Ti2Hf2N3 (Imm2)
functional: HSE06
calculated energy gap: 0.0 eV

Mo4Se3 (R-3m)
functional: HSE06
calculated energy gap: 0.0 eV

ScSbMn2O6 (R3)
functional: HSE06
remark: not the ground state
calculated energy gap: 3.3 eV

ZrRu2Si (Fm-3m), at 1.5 GPa
functional: HSE06
calculated energy gap: 0.9 eV

ZnAl2SeTe3 (P1)
functional: HISS+SOC
calculated energy gap: 2.6 eV

InK3Br4 (I4/mmm), (001) biaxial strain, ε = +1.2%
functional: HSE06
calculated energy gap: 3.2 eV

γ-PbCsI3, (001) biaxial strain, ε = -1%
functional: DD-RSH-CAM
calculated energy gap: 3.8 eV

ReMo2SSe5 (Cm), (001) biaxial strain, ε = -1.6%
functional: HISS+SOC
calculated energy gap: 0.0 eV

Ta2MoN3 (R32), -1% uniaxial strain along [0001]
functional: HISS
calculated energy gap: 0.0 eV

BaB2HfO6 (R-3), uniaxially strained by -1% along [11-20]
functional: AK13
calculated energy gap: 5.8 eV

HfCu2Ba2Se3S2 (C2/m)
functional: HISS
calculated energy gap: 1.3 eV

Ir2VW (P4/mmm)
functional: SCAN
calculated energy gap: 0.0 eV

RbMg4P2Bi (R-3m)
functional: SOGGA
calculated energy gap: 0.9 eV

WAu5 (Cmmm)
functional: r2SCAN+rVV10
calculated energy gap: 0.0 eV

Sn4CuPd2 (R-3m), under biaxial strain of +1.6% in the (10-10) plane, other dimensions fixed
functional: HSE06
calculated energy gap: 0.0 eV

Pb2AlTaO6 (Fm-3m), at 4.5 GPa
functional: LDA
calculated energy gap: 2.6 eV

Al5P2AsSb2 (R3m)
functional: MGGAC
calculated energy gap: 1.1 eV

CdKSbBrCl5 (P1)
functional: HSE06
calculated energy gap: 4.2 eV

Cu3CrSe4 (P-43m)
functional: HSE06
calculated energy gap: 0.0 eV

NbCd2YO6 (R3)
functional: DD-r2SCANH
calculated energy gap: 4.9 eV

Pt2Nb (Immm), uniaxially strained by +3% along [010]
functional: PBEsol
calculated energy gap: 0.0 eV

Ga2Mo3ZrC2 (P3m1)
functional: LDA
calculated energy gap: 0.0 eV

ordered ScP0.5Sb0.5 (P4/mmm)
functional: PBEsol
calculated energy gap: 0.0 eV

Al3Pt2Ru (P4/mmm)
functional: PBEsol+DMFT
calculated energy gap: 0.0 eV